At the LDA level, CsLiPb₂Cl₆ (No. 123) shows a directionally averaged hole effective mass (harmonic mean) of 0.168 m₀.
At the r²SCAN level, ordered Si₁.₅Ge₁.₅N₄ (No. 5) (remark: doubtful) shows a directionally averaged hole effective mass (harmonic mean) of 1.389 m₀.
According to r²SCAN, ordered Hf₀.₂₅Zr₀.₇₅S₂ (No. 115) (remark: doubtful) has a directionally averaged hole effective mass (harmonic mean) of 0.585 m₀.
According to GGA-PBE, AlInGa₂O₆ (No. 164) (+1.5% biaxial strain in the (10-10) plane, other dimensions held) (remark: doubtful) has a directionally averaged hole effective mass (harmonic mean) of 1.791 m₀.
According to r²SCAN, cubic BAs (F-43m) (+1.12% shear strain between [110] and [001]) has a directionally averaged hole effective mass (harmonic mean) of 0.220 m₀, an energy difference ΔE with respect to the unstrained lattice of 0.846 meV/atom and a shear component of the stress tensor of 1.763 GPa.
According to r²SCAN, TiGeSiO6 (P2) (-1% biaxial strain in the (001) plane) (remark: doubtful) has a directionally averaged hole effective mass (harmonic mean) of 2.644 m₀.
At the GGA-PBEsol level, GeSi₅C₆ (No. 156) shows a directionally averaged hole effective mass (harmonic mean) of 0.605 m₀.
According to GGA-PBE, InScAlN3 (P3m1) (on the lattice of InGaAlN3) has a directionally averaged hole effective mass (harmonic mean) of 0.616 m₀.
At the GGA-PBEsol level, KNaTiO₃ (No. 15) (+1.5% uniaxial strain along [010]) (remark: doubtful) shows a directionally averaged hole effective mass (harmonic mean) of 2.401 m₀.
At the LDA level, moschelite (dimercury diiodide) (at 3 GPa) shows a directionally averaged hole effective mass (harmonic mean) of 0.332 m₀.
At the r²SCAN level, In₂AlP₂As (No. 156) (-3% biaxial strain in the (0001) plane) shows a directionally averaged hole effective mass (harmonic mean) of 0.217 m₀.
According to PBE+D3(BJ), ordered GaSe₀.₇₅S₀.₂₅ (No. 156) (-1% biaxial strain in the (0001) plane) has a directionally averaged hole effective mass (harmonic mean) of 0.282 m₀, an energy difference ΔE with respect to the unstrained lattice of 1.961 meV/atom and an average in-plane stress (tensile positive) of -1.205 GPa.